| Crystal | System | Theory | Remark | Segregation energy E(L1) − E(L8) [eV] | Segregation energy to the fourth atomic layer, referenced to the eighth layer (negative if favorable) [eV] |
|---|---|---|---|---|---|
| H-passivated Si(111) | neutral S atom on Si's site, 1.15 nm² simulation cell | r²SCAN+rVV10 | this method missed its lab check; the dopant has lost some of that site's bonds | -0.19 | -0.01 |